{"compound": "B2S2Te", "space_group": "I41md", "method": "GGA-PBE", "c33 [GPa]": 144.1, "c44 [GPa]": 60.79, "VRH Poisson's ratio": 0.156, "longitudinal wave speed cL in a polycrystal [km/s]": 5.960, "polycrystalline transverse sound velocity [km/s]": 3.806, "Debye temperature from elastic constants [K]": 483.6}
{"compound": "Sn2GeSi", "space_group": "C2/m", "system": "+1.5% equibiaxial strain in (100)", "method": "GFN1-xTB (tight binding)", "atomic volume [Å³ per atom]": 27.7}
{"compound": "WCrO4", "space_group": "Cmmm", "system": "uniaxial [001] strain of +1.5%", "method": "RPBE", "density of states within about 0.4 eV of the Fermi energy [states/eV per atom]": 0.197, "maximum local spin moment [Bohr magnetons]": 2.673}
{"compound": "BaCaMn2O6", "space_group": "P-6m2", "system": "at the lattice parameters of BaSrMn2O6", "method": "GGA-PBE", "remark": "doubtful: the gap is so narrow that the bands may be inverted", "electron effective mass m* [m_e]": 0.84}